Calculated properties

We ran rev-vdW-DF2 on (CH₃)₂NNH₂* decomposition into N(CH₃)₂* and NH₂* on the Ru(0001) surface carrying 1.9 chd per nm² (1.59 nm² cell, chd: 1,3-cyclohexadiene) and found that its dTS(N–N) of the breaking bond is 1.88 Å, its TS imaginary mode frequency with a frozen slab (absolute value) is 378 cm-1, its net adsorbate charge at the transition state from Bader analysis is -0.12 e and its zero-point energy correction to the forward activation energy is -0.10 eV. We ran rev-vdW-DF2 on N₂H₄* → 2 NH₂* on F-precovered Ir(111) (7.8 F/nm²) (periodic surface cell of 1.03 square nanometres) and found that its dTS(N–N) of the breaking bond is 2.45 Å, its TS imaginary mode frequency with a frozen slab (absolute value) is 127 cm-1, its net adsorbate charge at the transition state from Bader analysis is 0.14 e and its zero-point energy correction to the forward activation energy is -0.18 eV.